Crystal	Space group	System	Functional	Remark	Result
Te5 Tl2	I4/m, no. 87	-	GGA-PBEsol	without LO-TO splitting	highest zone-center phonon 151 cm⁻¹
Al1 As2 In3 Sb2	P3m1, no. 156	+2% strain applied along the [0001] axis	r²SCAN	-	energy relative to the unstrained cell 3.594 meV/atom; uniaxial stress, positive in tension 1.910 GPa
Br6 Pb1 Rb1 Tl1	P312, no. 149	-	GGA-PBEsol	doubtful	hole mass (harmonic mean over directions) 3.982 m_e
Rh5 V3	Amm2, no. 38	-	GGA-PBEsol	-	volume 13.2 Å³ per atom
Mg3 O1 Sn1	Pm-3m, no. 221	-	r²SCAN	-	formation energy -1.14 eV per atom
WFe2Ni	P4/mmm	at 5 GPa	EAM (force field)	doubtful: it relaxed to a cell whose proportions differ from the given one's by over 8%	volume 11.7 Å³ per atom
Ga2AlPSb2	P3m1	-	r²SCAN	-	volume 26.1 Å³ per atom
GaAl3P3Sb	Cm	-3% uniaxial strain along [010], other dimensions held	HISS	without LO-TO splitting	highest zone-center phonon 452 cm⁻¹
F6 Ga1 In1 Mn1	P312, no. 149	-3% (0001) biaxial strain	GGA-PBEsol	-	volume 16.0 Å³ per atom
Ga1 K2 O4 Y1	P2/m, no. 10	in the K<sub>2</sub>GaInO<sub>4</sub> lattice	HISS+SOC	without LO-TO splitting	highest zone-center phonon 619 cm⁻¹
Bi6WO12	R-3	-	GGA-PBEsol	-	formation energy -1.49 eV per atom
VW2NbC4	Cmmm	-	optPBE-vdW	-	density of states within about 0.2 eV of the Fermi level 0.496 states/eV per atom